Simulation summary

Compound	Space group	System	Functional	Remark	Selenium-77 hyperfine interaction tensor eigenvalue closest to zero [MHz]	Selenium-77 hyperfine interaction tensor eigenvalue with the second-largest absolute value [MHz]	Principal ⁷⁷Se hyperfine coupling constant (largest in magnitude) [MHz]
diamond cubic Si	Fd-3m	B on Si's site next to Se on Si's site, charge 0, spin 1/2, about Cs symmetry, nucleus: Se with 1 B at 2.38 Å and 3 Si at 2.51 to 2.54 Å, part of the defect, 2.53 Å from the atom with the most spin	hybrid DFT (HSE06)	probably depends on the cell's size; the isotropic part lacks core polarization; in a test radical the isotropic part was over 25% off the all-electron value	1582	1587	1592